Computed values

At the GGA-PBEsol level, Cd3Se2Te (Imm2) (remark: without LO-TO splitting) shows a highest phonon wavenumber at q = 0 (without LO–TO splitting) of 187 cm^-1.
At the HSE06 hybrid DFT level, thorium nitride fluoride (ThNF) (R3̄m, No. 166) (+0.75% biaxial strain parallel to (0001)) shows a frequency of the lowest Γ-point optical mode (negative values denote imaginary frequencies) of 99.59 cm^-1.
According to rSCAN, tungsten phosphide (WP) (P6₃/mmc, No. 194) (wurtzite-type initial configuration) has an average DOS within approximately ±0.2 eV of the Fermi level of 0.901 states/eV per atom and an average v_F of 4.351 10⁵ m/s.
According to GGA-PBEsol, SnAgZnBaGe (Imm2, No. 44) has a ΔH_f of -0.42 eV per atom.